Computed values

Task: estimate the PBEsol (partly with r2SCAN force constants) + T-matrix and Boltzmann transport result for a Fe_i center in beta-gallium oxide (C2/m, monoclinic) (charge +3, 5 unpaired electrons, no free-carrier scattering, 1e20 defects/cm³, 300 K, relaxation-time approximation) (remark: the same calculation in r2SCAN missed its lab check on dopants that give free carriers; the defect's scattering is probably a little low; leaves out scattering by the defect's spin or reorientation; rough, as a distortion around the defect is nearly unstable).
Answer: phonon frequency at 50% cumulative lattice thermal conductivity 1.7 THz and phonon mean free path at 50% cumulative thermal conductivity 68 nm

Q: What does r2SCAN+rVV10 give for HfO2 (polar orthorhombic, No. 29) doped with Y and Mo on 12.5% and 6.25% of the cation sites respectively (stress-free, one quasi-random Hf26Y4Mo2O64 cell, uniform polarization reversal with oxygen crossing the cation planes, through Pbcm) (remark: not checked against measurements)?
A: The polarization reversal barrier is 179.9 meV per formula unit, the E_reversed − E_initial (dopants fixed in place) is 2.9 meV per formula unit and the spontaneous polarization P_s (half the switched charge along c) is 71.4 μC cm⁻².

Q: What does r2SCAN give for Zr migration in bulk fcc Al (remark: this method missed its lab check)?
A: The Zr–V pair migration energy (Al sites) is 1.31 eV.

Q: What does PBEsol ΔSCF on r2SCAN+rVV10 geometries give for a surface N atom (bonded to 5 Ta, and to Si of the adsorbate; 0.7 Å below the adsorbate-free surface's top heavy atom) beside intact adsorbed SiF4 on TaN(100) (cubic, clean, distorted) (coverage 0.65 per nm²) (remark: its lab check passed, but had no case like this; the thin slab distorts; the surface is metastable, as it has a lower form; partly dissociated, with a bond stretched by over 18%; the slab is probably too thin, so it may be 0.4 eV off)?
A: The N 1s BE (vs. E_F, one-point calibration to experiment) is 397.61 eV and the N 1s core-level shift with respect to the substrate line is -1.03 eV.

Q: What does G0W0@ωB97X-D3(BJ)//ωB97X-D3(BJ) give for gaseous ZnO (name: zinc monoxide) (remark: spin-contaminated)?
A: The ionisation energy of occupied level 1, counted from the highest, degenerate levels grouped is 8.8 eV.

Task: estimate the ωB97M-V/C-PCM//B3LYP-D4 result for the aqueous cleavage of the Si-O bond of Si(OH)2-O in the ring Si(OH)2O(SiH2O)4 (a cluster model of SiO2) by HF with HCl (3 further explicit waters, etchant at 1 mol/L, its parts already together, associative path) (remark: this method missed its lab check; in ωB97M-V/SMD it lies below a neighboring minimum, so is no barrier from that side).
Answer: G_rel of the 2nd TS (H transfer, 25 °C, reference: reactants at infinite separation) 39.3 kJ mol⁻¹

Task: estimate the PBE0-D3(BJ)/SMD//B3LYP-D4 result for H3PO4-mediated scission of the B–N bond in B(NH2)2–NHB(NH2)2 in water (boron nitride cluster model) (3 further explicit waters, etchant at 1 mol/L, associative path) (remark: this method missed its lab check; the change with temperature is unreliable; probably overstates the barrier, as another protonated group would leave first).
Answer: log10 of the Eyring rate constant per bond (s⁻¹) at 80 °C and 1 M etchant 5.3 and log10 of the Eyring rate constant per bond (s⁻¹) at 160 °C and 1 M etchant 6.8

Task: estimate the HSE06 result for a nearest-neighbor N_O–Li_Mg pair in magnesium oxide (Fm-3m, cubic) (charge 0, spin 1, about C2v symmetry, nucleus: O with 6 Mg at 2.09 to 2.14 Å, 2.92 Å from the atom with the most spin, mean of 2 alike).
Answer: smallest-magnitude principal value of the ¹⁷O hyperfine tensor 0.29 MHz, principal component of A(¹⁷O) with the second-largest magnitude 0.30 MHz, ¹⁷O principal hyperfine coupling constant (largest in magnitude) -13.2 MHz and core spin-polarisation contribution to A_iso(¹⁷O) 3.52 MHz

Q: What does DD-r2SCAN give for Fe on Ge's site in rutile GeO2 (P42/mnm) (net spin 3 μB at charge +1 and 2 μB at charge 0) (remark: such values missed their lab check)?
A: The relaxation energy in charge state +1, from the equilibrium geometry of charge state 0 is 0.63 eV, the Huang-Rhys parameter for charge state +1, from the relaxed geometry of charge state 0 is 9.8, the effective harmonic phonon energy of the q = +1 potential energy curve in the +1/0 configuration coordinate diagram is 49 meV, the relaxation energy in charge state 0, from the equilibrium geometry of charge state +1 is 0.66 eV, the Huang-Rhys parameter for charge state 0, from the relaxed geometry of charge state +1 is 10 and the effective harmonic phonon energy of the q = 0 potential energy curve in the +1/0 configuration coordinate diagram is 52 meV.

Q: What does HSE06 give for Cu on Zn's site next to Li on Zn's site in wurtzite ZnO (P63mc) (charge -1, spin 1/2, about Cs symmetry, nucleus: Cu with 4 O at 1.86 to 2.02 Å, part of the defect and with the most spin)?
A: The integrated spin magnetization in the atom's Voronoi volume is 0.795 electrons, the spin-up minus spin-down s occupation in the atom's PAW sphere is 0.008 electrons, the p-projected spin magnetization within the atom's PAW sphere is 0.010 electrons and the d contribution to the site's PAW-sphere spin magnetisation is 0.759 electrons.

Task: estimate the RPBE on rescaled r2SCAN geometries result for a free-standing 0.59 nm diameter [0001] nanowire of Ni2Al3 (P-3m1) (10 atoms per repeat, as Al6Ni4) (remark: this method missed its lab check on elements' work functions; counted from a Fermi level inside its gap).
Answer: work function Φ 4.23 eV

Q: What does r2SCAN ΔSCF give for an O atom (of a hydroxyl; neighbours Ga at 1.92 Å (which has 4 O), Ga at 1.95 Å (4 O); H at 0.974 Å; 0.97 Å from the defect) at an O vacancy holding two H (charge +2; as one H on metal and a hydroxyl; the missing O was bonded to 2 Ga and 1 Zn; nearest metals Ga at 1.9 Å, Ga at 1.9 Å, Ga at 3.5 Å, Zn at 3.8 Å and Ga at 3.8 Å) in amorphous Ga-Zn-O with Ga:Zn = 1:1 (remark: a learned potential made the glass; includes a lasting rearrangement of the glass; without the cell's charged background, about 0.2 eV higher per unit of positive charge)?
A: The ΔE_B(O 1s) with respect to the pristine-film O average is 1.88 eV.

Q: What does r2SCAN on r2SCAN+rVV10 geometries give for an F atom (bonded to Sn, and to Cu of the surface; one of 3 alike) of intact adsorbed SnF4 on bare Cu(111) surface (coverage 1.14 per nm²) (remark: partly dissociated, with a bond stretched by over 18%)?
A: The Q_Bader of F (ground state) is -0.75 e, the final-state partial charge on F from Bader analysis, including the charge of the core hole is -0.06 e, the ΔN_Bader of the adsorbate (core-hole state minus ground state, overestimates charge transfer) is 0.35 and the spread of the F 1s initial-state shifts across like atoms (highest minus lowest) is 0.37 eV.

Task: estimate the r2SCAN result for an O atom (bonded to 1 In, 2 Ga and 1 Zn; 3.62 Å from the defect) at interstitial H (charge -1; as a hydroxyl; nearest metals Ga at 2.5 Å, Ga at 2.5 Å, Ga at 2.8 Å, In at 2.8 Å and In at 3.0 Å) in a-InGaZnO (In:Ga:Zn = 1:2:1) (remark: such values missed their lab check; a learned potential made the glass; it may ionize in a larger cell; metals trap two of the electrons, and in HSE06 such forms are almost never as stable as charge +1; includes a lasting rearrangement of the glass).
Answer: C_Q (e²qQ/h) of ¹⁷O 1.46 MHz and η_Q 0.13

Q: What does PBEsol ΔSCF on r2SCAN+rVV10 geometries give for a C atom (in C5HCuF6O2; bonded to H and 2 C) of the adsorbed product of the step Si-H* + Cu(hfac)2 → Si-Cu(hfac)* + Hhfac on silicon (100) surface in the 2×1 reconstruction with one hydrogen atom bonded to each dimer atom (coverage 0.85 per nm²) (remark: not checked against measurements; the product may have lower forms)?
A: The carbon 1s core-electron binding energy shift (ΔCEBE) from C bonded to 4 H in gaseous CH4 is -1.62 eV.

Q: What does r2SCAN with half a core hole give for an O atom (neighbours Ga at 1.85 Å (which has 5 O), Zn at 1.88 Å (4 O), Zn at 1.95 Å (4 O)) in amorphous Ga-Zn-O with Ga:Zn = 2:1 (defect-free, quenched sample 7, 1 eV broadening, energy scale calibrated to ZnO's measured peak) (remark: not checked against measurements; a learned potential made the glass)?
A: The O K-edge absorption cross section at the 1st of 3 peaks is 1.25 Mb, the O K-edge XAS peak cross-section (peak 2 of 3) is 1.08 Mb and the O K-edge NEXAFS cross section at the 3rd of 3 maxima is 0.68 Mb.

Task: estimate the RPBE on rescaled r2SCAN geometries result for a freestanding 2.32-nm-thick (0001)-oriented thin film of titanium (P63/mmc, hexagonal) (10 atomic layers, 300 K, current along [11-20]) (remark: not checked against measurements; functionals differ widely on its moments).
Answer: ballistic electrical conductance per unit transverse length 18.3 G₀/nm, ballistic Landauer conductance per cross-sectional area G/A 0.606 ×10¹⁵ S/m², ballistic conductance per area normalized to the bulk value 0.978, bulk-normalized conductivity (CRTA, same τ as bulk) 0.847 and relative contribution of the majority spin channel to the total ballistic conductance 51 %

Task: estimate the HSE06 on r2SCAN geometries result for an O atom (bonded to 2 In, 1 Ga and 1 Zn; 3.19 Å from the defect) at an O vacancy (charge 0; the missing O was bonded to 1 In and 2 Zn; nearest metals Zn at 1.6 Å, Zn at 1.6 Å, In at 2.1 Å, Zn at 2.8 Å and In at 3.0 Å) in amorphous In-Ga-Zn oxide (In:Ga:Zn = 1:1:2) (remark: such values missed their lab check; a learned potential made the glass).
Answer: C_Q (e²qQ/h) of ¹⁷O 2.43 MHz

Task: estimate the r2SCAN molecular dynamics result for the recoil ejection of SiH from the surface of Si0.5Ge0.5(100)-(2×1) with one H on each dimer atom, then O added at 0.8 per nm² (kick along the outward normal to the group SiH as a whole, which has 1 Si-Si, 1 Si-Ge and 1 Si-O bonds to the surface and whose Si lies 1.38 Å below the highest atom, 1.22 nm² cell at 0 K, one trajectory after a recoil of 11.85 eV).
Answer: PE gain (t = 74.5 fs) 8.81 eV

Task: estimate the rev-vdW-DF2 result for a bilayer of boron phosphide on MoSSe (Se-Mo-S from the bottom) in AbA Ba stacking (sites lettered from the bottom, anions in capitals, strained to a common lattice) (remark: not checked against measurements).
Answer: ΔV (top vacuum − bottom vacuum) -596.9 mV, interlayer shear frequency ω_S in the rigid-layer model 12.3 cm-1 and interlayer breathing mode frequency in the rigid-layer approximation 54.5 cm-1

Task: estimate the r2SCAN result for Hf0.5Zr0.5O2 (polar orthorhombic, No. 29) doped with Si and Ce on 3.12% and 3.12% of the cation sites respectively (stress-free, one quasi-random Hf15Zr15SiCeO64 cell, uniform polarization reversal with the polar and spacer layers swapping roles) (remark: the same calculation in r2SCAN+rVV10 missed its lab check; another path to the same state is lower; real films switch at far lower fields).
Answer: intrinsic coercive field for forward switching, from the steepest slope of the energy path 10.3 MV/cm and intrinsic coercive field from max. dE/dP along the path, backward switching 11.2 MV/cm

Q: What does ωB97X-D3(BJ) give for the gas-phase ligand exchange Ti(CH3)2Cp2 + BH3 → TiH(CH3)Cp2 + BH2CH3?
A: The reaction entropy ΔS_r (298 K, 1 bar) is 40.8 J/(mol K) and the ZPE correction to ΔH_rxn is -0.4 kJ mol⁻¹.

Task: estimate the r2SCAN-D4/SMD//B3LYP-D4 with no outer waters result for the aqueous conversion of [Fe(C6H4O2)(OH)(H2O)2]⁻ (distorted trigonal bipyramidal, quintet, ligand bound by 2 phenolic O) to [Fe(C6H4O2)(OH)]⁻ (trigonal planar, quintet, ligand bound by 2 phenolic O) (balanced by liquid water; ligand, in any protonation state: catecholate) (remark: not checked against measurements).
Answer: standard-state Gibbs free energy change (25 °C) 0.1 kJ mol⁻¹

Q: What does transition-state theory with Eckart tunneling on CCSD(T)//ωB97X-D3(BJ) give for the ligand-exchange reaction VOCl3 + SiH3N(CH3)2 → VO(N(CH3)2)Cl2 + SiH3Cl in the gas phase (remark: not checked against measurements; its basis overbinds saddles with such heavy atoms, so the barrier is probably too low)?
A: The decadic logarithm of the reaction rate constant in cm³ per molecule per second at 100 °C in the high-pressure limit is -18.9, the decadic logarithm of the reaction rate constant in cm³ per molecule per second at 200 °C in the high-pressure limit is -18.3, the decadic logarithm of the reaction rate constant in cm³ per molecule per second at 300 °C in the high-pressure limit is -17.9 and the decadic logarithm of the reaction rate constant in cm³ per molecule per second at 400 °C in the high-pressure limit is -17.6.

Task: estimate the PBEsol result for the band of the C-H stretch of CH3 bonded to N (the higher in wavenumber of 2 such; 2 modes per cell) at the reacting site after the step SiMe3(NMe2) → SiMe3* + NMe2* on Ge(100)-p(2×2) (clean, buckled dimers) (1.3 nm² cell) (remark: the product may have lower forms).
Answer: d_avg of the bonds involved in the stretching mode 1.109 Å

Task: estimate the r2SCAN molecular dynamics result for the recoil ejection of H from the surface of monoclinic HfO2(001) after amination, with bridging NH2 (3.8 per nm²) and bridging OH (3.8 per nm²) (kick along the outward normal to the H atom, which has 1 H-N bond to the surface and is outermost, 1.06 nm² cell at 0 K, one trajectory after a recoil of 5.673 eV).
Answer: E_kin,⊥ of the H atom at 1.75 fs 3.67 eV, E_kin,⊥ of the H atom at 4.16 fs 1.44 eV, E_kin,⊥ of the H atom at 7.81 fs 0.58 eV, E_kin,⊥ of the H atom at 13.73 fs 0.29 eV, E_kin,⊥ of the H atom at 20.73 fs 0.24 eV and E_kin,⊥ of the H atom at 28.01 fs 0.23 eV

Task: estimate the rev-vdW-DF2 result for solid Mn(C13H9)(CO)3 (C13H9 has SMILES c1ccc2c(c1)cc1cccc[c-]12) (molecular crystal, space group P212121, 8 formula units per primitive cell).
Answer: mean r(Mn–C) 2.033 Å, closest intermolecular O···H contact 2.31 Å, closest intermolecular C···H contact 2.64 Å, minimum intermolecular C–C distance 3.22 Å and closest intermolecular Mn···C contact 4.36 Å

Q: What does rev-vdW-DF2 give for outward diffusion of N at the Al-terminated NiAl(100) surface (the most weakly bound atom of an adsorbed layer of 4.5 N atoms/nm² (3 per cell), with the others left on the surface, from its most stable site up to 2.15 Å deep to that on the surface) (remark: not checked against measurements)?
A: The overall energy barrier without zero-point correction is 0.02 eV, the ΔZPE‡ is -0.02 eV and the pre-exponential factor k_0 of the rate coefficient at 300 °C is 7.2e+12 s⁻¹.

Q: What does HSE06 give for O-site N with added H close to the a-HfO2/a-In3GaZn2O8 interface (2.6 Å into the amorphous In3GaZn2O8 from interface 1) (remark: one site in one model; the passivant doesn't stay bonded at the defect; this method missed its lab check)?
A: The a_iso (14N, atom with the most spin, q = +5) is 41.6 MHz.

Task: estimate the ωB97M-V/SMD//B3LYP-D4 with no outer waters result for the aqueous conversion of [Mn(HSO4)(H2O)5]⁺ (octahedral, sextet, ligand bound by 1 sulfuryl O, protonated at sulfuryl O) to [Mn(HSO4)(H2O)4]⁺ (octahedral, sextet, ligand bound by 2 sulfuryl O, protonated at sulfuryl O) (balanced by liquid water; ligand, in any protonation state: sulfate) (remark: not checked against measurements).
Answer: standard-state Gibbs free energy change (25 °C) 15.8 kJ mol⁻¹

Q: What does PBEsol give for Co (P63/mmc) (in shear on (0001) along [1-100], other stresses relaxed) (remark: this method missed its lab check)?
A: The ideal shear strength (first maximum of the true stress) is 7.86 GPa and the ideal-strength-to-shear-modulus ratio is 0.070.

Q: What does HSE06-D3(BJ)//r2SCAN+rVV10 give for the reaction AsH3(g) + CH3* → AsH2* + CH4(g) (exchange with a surface group; the molecule's H atom bonds to the surface group's C atom, and the rest of the molecule stays on the surface) at a surface In atom on otherwise adsorbate-free InAs(110) surface (a neighbouring As bears H, 1.57 nm² cell) (remark: not checked against measurements)?
A: The adsorption energy before reaction (negative if bound) is -0.82 eV, the energy of the separated products relative to the separated reactants is -1.25 eV, the reaction energy to the adsorbed product state, referenced to the separated reactants, before desorption is -1.53 eV and the desorption energy of the gaseous product is 0.28 eV.